Q: What does PBE+D3(BJ) give for Al3 As1 In3 P5 in P1, No. 1 (remark: doubtful: it includes the strain energy of another functional's geometry)?
A: The E_mix (ref. In₆P₅As and Al₆P₅As, both R3) is 8.770 meV/atom.